When AlMe3 adsorbed on TiN(111), with a full layer of O in the places of the next N, and H on one O in three (molecularly adsorbed at 1.08 per nm²) is calculated with rev-vdW-DF2 (remark: an idealized termination), the d_min(Al_ads-O_surf) is 1.94 Å.

We ran r²SCAN+rVV10 on AlMe2Cl adsorbed on amorphous Al2O3 with 7.2 OH per nm² (molecularly adsorbed at 0.90 per nm²) (remark: one small patch, and a learned potential made the glass; the surface is metastable, as it has a lower form; a bond of the surface opens) and found that its d_min(Al_ads-O_surf) is 1.84 Å, its length of the shortest O-H···Cl H-bond, measured from the surface H atom to the acceptor is 2.15 Å, its largest Al-Cl bond length change upon adsorption is 0.129 Å and its largest Al-C bond length change upon adsorption is 0.020 Å.

We ran r²SCAN+rVV10 on AlMe2(OiPr) adsorbed on bare α-quartz SiO2(0001), closed by siloxane bridges (coverage 0.70 per nm², intact) and found that its d_min(Al_ads-O_surf) is 1.96 Å, its d_min(O_ads-Si_surf) is 1.87 Å, its largest Al-O bond length change upon adsorption is 0.114 Å, its largest C-O bond length change upon adsorption is 0.033 Å and its largest C-H bond length change upon adsorption is -0.010 Å.

We ran r²SCAN+rVV10 on AlEt3 adsorbed on Si(100)-(2×1), with one OH and one H on each dimer, and every OH on the same side of the row (coverage 0.85 per nm², intact) and found that its d_min(Al_ads-O_surf) is 1.95 Å and its largest Al-C bond length change upon adsorption is 0.035 Å.